First-principles data

PBEsol run on HfNiSi, (110) thin film, ca. 10 Å thick, in the ordered crystal's own setting finished: WF = 4.08 eV
PBEsol run on (11-20) WC-type MoP surface, 11.2 Å thin film finished: WF = 4.62 eV
r2SCAN run on NaZnSb in P4/nmm finished: DOS near EF (about ±0.4 eV) = 0.103 states/eV per atom
HSE06 run on rhombohedral WS2, molybdenum-on-tungsten substitution, substitution level 1/16 finished: calculated maximum gap around the Fermi energy = 1.436 eV, calculated energy of the lowest unoccupied state relative to the highest occupied state = 1.436 eV; vs experiment: undoped WS2 (3R, R3m): optical gap 2.07 eV